Computed values

We ran PBEsol+DMFT on Mn3FeB4 [Pc] and found that its calculated VBM–CBM gap is 0.00 eV.
We ran HSE06 on ordered Cd0.75Zn0.25S [R3m, #160] and found that its calculated widest band gap in the vicinity of the Fermi level is 2.255 eV and its calculated energy separation between the highest filled and lowest empty states is 2.255 eV.
We ran MS-B86bl on a neutral P(Sb) center in Al1 In1 P1 Sb1 [P3m1, #156] (vs. pure elements, 36 atoms/cell) (remark: doubtful: it includes the strain energy of another functional's geometry) and found that its E_f is -0.85 eV.
We ran r2SCAN+rVV10 on a neutral H(i) center in Cr1 Nb2 [I4/mmm, #139] (27-atom cell, Cr-rich growth conditions) and found that its E_f is -0.36 eV.
When YRhPO [P4/nmm] is calculated with MACE-MPA-0 (machine-learned potential), the volume is 15.6 A^3/atom.
We ran r²SCAN on Nb2 O6 Sc1 [P21/c, #14] and found that its DOS within ~0.4 eV of E_F is 0.391 states/eV per atom.
We ran r²SCAN on a (001) slab of wolframite-type gallium orthotantalate (7.4 Å slab) and found that its E_surf is 1.65 J/m2.
We ran RPA@r2SCAN on C40 vanadium disilicide [P6422, #181] and found that its E_form is -0.40 eV/atom. Experimentally, it has a formation enthalpy of -30 kcal/mol (298 K).
We ran HSE06 on Fe substituting for V in SrV2O5 [Pmmn] (1 in 8) and found that its calculated widest band gap in the vicinity of the Fermi level is 1.429 eV, its calculated energy separation between the highest filled and lowest empty states is 0.168 eV, its total magnetic moment per cell is 3 μB and its maximum atom-resolved spin moment is 4.036 μB.
We ran r²SCAN on a (100) slab of Au1 Hf1 N1 [Pmmn, #59] (9.2 Å slab) and found that its calculated VBM–CBM gap is 0.00 eV.
We ran PBEsol on a (110) slab of Ag1 O8 Pd4 [C2/m, #12] (15.6 Å slab) and found that its DOS within ~0.2 eV of E_F is 0.466 states/eV per atom.
We ran HSE06 on the (100) surface of TiRuAgAl [I-4m2] (7.5 Å film) (remark: doubtful: it includes the strain energy of another functional's geometry) and found that its E_surf is 1.53 J/m2.
We ran r²SCAN on the (100) surface of LaPtBN [P4/nmm] (9.5 Å film) and found that its electron work function is 3.05 eV.
When a neutral V(Zr) center in N8 Y5 Zr3 [R-3m, #166] (vs. pure elements, 32 atoms/cell) is calculated with PET-OMat-S (machine-learned potential), the E_f is 5.32 eV.
When Bi substituting for Mn in MnCl2Br2 [P-1] (1 in 6) is calculated with r2SCAN+rVV10, the calculated widest band gap in the vicinity of the Fermi level is 0.272 eV and the calculated energy separation between the highest filled and lowest empty states is 0.272 eV.
When a nanosheet of In1 S1 Sb3 Te5 [Cm, #8] (2L) is calculated with rVV10 (remark: doubtful), the ionization energy is 5.27 eV.
We ran HSE06+D3(BJ) on Bi substituting for Se (next to 3 Zr) in ZrPtSe2Te2 [P3m1] (1 in 8) and found that its DOS within ~0.4 eV of E_F is 0.174 states/eV per atom.
We ran HSE06 on a Hg(Ga) center (site 3 of 3) in Al1 As7 Ga6 [I-4m2, #119] (8.33% Hg substitution) and found that its calculated widest band gap in the vicinity of the Fermi level is 0.913 eV and its calculated energy separation between the highest filled and lowest empty states is 0.000 eV.
We ran LDA on Pd substituting for Au in Au2Zn3 [P-3m1] (1 in 18) and found that its DOS within ~0.4 eV of E_F is 0.337 states/eV per atom.
We ran vdW-DF on Pt4S3Se3Te2 [P1] and found that its DOS within ~0.4 eV of E_F is 0.292 states/eV per atom.
We ran PBEsol on a (10-11) slab of Pt2 Sn3 [R-3c, #167] (11.1 Å slab) and found that its E_surf is 1.09 J/m2.
We ran HISS on a (110) slab of ordered PdIn0.5Al0.5 [P4/mmm, #123] (8.6 Å slab) (remark: doubtful: it includes the strain energy of another functional's geometry) and found that its E_surf is 1.20 J/m2.
When a neutral Na(i) center in Cs2 F5 Na1 Nb1 O1 [I4mm, #107] (30 atoms per supercell) is calculated with HSE06 (remark: doubtful: the average over energy may be far from the value at the Fermi level itself, and can even change the other way), the DOS within ~0.4 eV of E_F is 0.266 states/eV per atom.
When a neutral V(Te) center in a sheet of In1 Si1 Te3 (30 atoms per supercell) is calculated with r²SCAN (remark: doubtful), the EA is 4.38 eV.
When Ba1 Ga1 O8 P2 [C2/m, #12] is calculated with r²SCAN, the lattice parameter along the a axis is 8.112 Å, the unit cell dimension b is 5.169 Å and the lattice constant c is 7.779 Å.
When a film with its surfaces parallel to the (110) planes of Cu1 Nb1 Ru2 Ta2 (≈8 Å thick, Ru → Ni substitution at the outermost Ru sites) is calculated with PBEsol, the electron work function is 4.13 eV.
When the (100) surface of BaMg2PtAu [I4mm] (8.7 Å film) is calculated with r²SCAN, the calculated VBM–CBM gap is 0.00 eV.
When a (11-20) slab of Bi1 In2 Ni2 [P3m1, #156] (4.4 Å slab) is calculated with PBEsol (remark: doubtful), the DOS within ~0.2 eV of E_F is 0.640 states/eV per atom.
When a neutral V(Te) center (next to 1 Cd and 3 Zn) in Cd1 Mg2 Te4 Zn1 [R3m, #160] (32 atoms per supercell) is calculated with HSE06, the average nearest-neighbor outward relaxation at the defect site is -0.041 Å and the max. displacement of host atoms is 1.145 Å.
When a (010) slab of O3 Sr1 V1 [P21/m, #11] (4.0 Å slab) is calculated with PBEsol+DMFT, the largest local d moment surviving at long times in the paramagnet is 0.974 μB and the largest equal-time local magnetic moment of any d shell is 1.586 μB.
When a nanosheet of SiAs (silicon monoarsenide) is calculated with mBEEF, the EA is 3.78 eV.
When a nanosheet of ordered GaTe0.5Se0.5 [Pnma, #62] (2L) is calculated with r2SCAN+D3(BJ), the ionization energy is 5.36 eV.